Calculated properties

We ran DFT (r2SCAN) on Dy$_{3}$WO$_{9}$B in P6$_{3}$ (at 300 K) and found that its phonon thermal conductivity along the a axis is 2.4 W/m-K, its lattice thermal conductivity along the b axis is 2.4 W/m-K and its κ$_{L}$ along c is 3.3 W/m-K.
When Eu2FeH6 in Fm-3m (at 300 K) is calculated with DFT (r2SCAN), the lattice thermal conductivity κ$_{L}$ is 13 W/m-K, the monoisotopic lattice thermal conductivity is 13 W/m-K, the lattice contribution to the thermal conductivity with 100 nm grains is 6.3 W/m-K, the lattice contribution to the thermal diffusivity is 7.0 mm²/s, the isochoric heat capacity per unit volume is 1.83 MJ/(m³ K) and the heat-capacity-weighted anharmonic linewidth-to-frequency ratio in percent is 2.3.
When SbSiTe3 in R-3 (at 600 K) is calculated with r2SCAN+rVV10, the lattice thermal conductivity κ$_{L}$ is 1.0 W/m-K, the monoisotopic lattice thermal conductivity is 1.0 W/m-K, the lattice contribution to the thermal conductivity with 100 nm grains is 0.84 W/m-K, the lattice contribution to the thermal diffusivity is 0.82 mm²/s, the isochoric heat capacity per unit volume is 1.26 MJ/(m³ K) and the heat-capacity-weighted anharmonic linewidth-to-frequency ratio in percent is 4.1.
We ran r2SCAN+rVV10 on Ba$_{4}$OCl$_{6}$ in P6$_{3}$mc (at 300 K) and found that its lattice thermal conductivity κ$_{L}$ is 0.95 W/m-K, its monoisotopic lattice thermal conductivity is 0.95 W/m-K, its lattice contribution to the thermal conductivity with 100 nm grains is 0.75 W/m-K, its lattice contribution to the thermal diffusivity is 0.70 mm²/s, its isochoric heat capacity per unit volume is 1.35 MJ/(m³ K) and its heat-capacity-weighted anharmonic linewidth-to-frequency ratio in percent is 3.2.
When CrCu$_{3}$Se$_{4}$ in P-43m (at 300 K) is calculated with DFT (r2SCAN) (remark: metallic, and in good metals electrons carry most of the heat; the lattice part leaves out scattering by electrons, so may be too high), the lattice thermal conductivity κ$_{L}$ is 5.0 W/m-K, the monoisotopic lattice thermal conductivity is 5.1 W/m-K, the lattice contribution to the thermal conductivity with 100 nm grains is 2.5 W/m-K, the lattice contribution to the thermal diffusivity is 2.8 mm²/s, the isochoric heat capacity per unit volume is 1.78 MJ/(m³ K) and the heat-capacity-weighted anharmonic linewidth-to-frequency ratio in percent is 2.1.
When WHg$_{2}$O$_{4}$ in C2/c (at 300 K) is calculated with r2SCAN+rVV10, the phonon thermal conductivity along the a axis is 2.3 W/m-K, the lattice thermal conductivity along the b axis is 1.0 W/m-K and the κ$_{L}$ along c is 2.6 W/m-K.
We ran r2SCAN+rVV10 on wurtzite InP in P63mc (at 600 K) and found that its lattice thermal conductivity κ$_{L}$ is 21 W/m-K, its monoisotopic lattice thermal conductivity is 21 W/m-K, its lattice contribution to the thermal conductivity with 100 nm grains is 8.3 W/m-K, its lattice contribution to the thermal diffusivity is 13 mm²/s, its isochoric heat capacity per unit volume is 1.58 MJ/(m³ K) and its heat-capacity-weighted anharmonic linewidth-to-frequency ratio in percent is 0.80.
When AlCuSeS in I2$_{1}$2$_{1}$2$_{1}$ (at 600 K) is calculated with DFT (r2SCAN), the lattice thermal conductivity κ$_{L}$ is 2.3 W/m-K, the monoisotopic lattice thermal conductivity is 2.3 W/m-K, the lattice contribution to the thermal conductivity with 100 nm grains is 1.4 W/m-K, the lattice contribution to the thermal diffusivity is 1.2 mm²/s, the isochoric heat capacity per unit volume is 2.02 MJ/(m³ K) and the heat-capacity-weighted anharmonic linewidth-to-frequency ratio in percent is 6.4.